Calculated properties

## WF6 on F-capped TiN(111), one full F layer on the next layer's N sites, coverage 1.08 per nm², intact
r2SCAN+rVV10 results
remark: an idealized termination
nearest nonbonded approach of adsorbate W to surface F: 3.43 angstrom
largest W-F bond length change, adsorbed minus free molecule: 0.020 angstrom